First-principles data

[HSE] Cd₄ZnSeTe₄ (I4̄m2, tetragonal), under biaxial strain of -1.5% in the (001) plane: lattice parameter along the a axis = 4.450 Å, lattice constant c = 32.66 Å, ρ = 5.673 g/cm^3, average nearest-neighbor distance = 2.733 Å, min. Cd–1NN distance = 2.682 Å, longest Cd bond length in the first coordination shell = 2.820 Å